compound & space group & system & functional & result \\
\hline
orthorhombic Ni4Rh3PdAs2P2 & Amm2, orthorhombic & - & HSE06 & theoretical energy gap 0.00 eV \\
monoclinic Cd2PbK2Te4 & C2/m, monoclinic & +2% strain applied along the [100] axis & SevenNet-l3i5 (machine-learned potential) & volume per atom 37.7 A^3/atom \\